Simulation summary

SnSiGeO6 (space group P1) by DFT-PBEsol (remark: doubtful) -> hole mass (harmonic mean over directions) 3.977 m_e
Ca2Cu2ZnO2S2 (space group I4/mmm) by DFT-PBEsol -> mean electron effective mass 0.23 m_e